First-principles data

We ran r2SCAN on the N_O–V_Al center in alpha-Al2O3 in R-3c, no. 167 (q = -3, point group C1) and found that its average distance between the defect N atom and 3 neighboring Al atoms is 1.849 Å and its net μ_spin is 1 μ_B.